Calculated properties

Calculations on AuAg (Pmmn) with rSCAN yield a calculated energy band gap of 0.00 eV.